Calculated properties

r²SCAN gives LaRu2GeAs in I4mm a La-site Vzz of -11.4 ×10²¹ V/m², a (Vxx − Vyy)/Vzz at the La site of 0.00, a La quadrupolar coupling constant CQ (absolute value) of 56.6 MHz, a highest-frequency La NQR line of 12.1 MHz, a Ru-site Vzz of 1.20 ×10²¹ V/m² and a (Vxx − Vyy)/Vzz at the Ru site of 0.83.
r²SCAN gives NaSbF6 in Fm-3m a Na-site Vzz of 0.00 ×10²¹ V/m², a Sb-site Vzz of 0.00 ×10²¹ V/m², a F-site Vzz of 15.9 ×10²¹ V/m² and a (Vxx − Vyy)/Vzz at the F site of 0.00.
r2SCAN+U gives CrMnCoO4 in Imma a Co-site Vzz of -0.84 ×10²¹ V/m², a (Vxx − Vyy)/Vzz at the Co site of 0.11, a Co quadrupolar coupling constant CQ (absolute value) of 8.56 MHz, a highest-frequency Co NQR line of 1.83 MHz, a Mn-site Vzz of 0.33 ×10²¹ V/m² and a (Vxx − Vyy)/Vzz at the Mn site of 0.41.
r²SCAN predicts that In5ZnCo6 in Cmmm has a Zn-site Vzz of 0.69 ×10²¹ V/m², a (Vxx − Vyy)/Vzz at the Zn site of 0.51, a Zn quadrupolar coupling constant CQ (absolute value) of 2.02 MHz and a highest-frequency Zn NQR line of 0.579 MHz.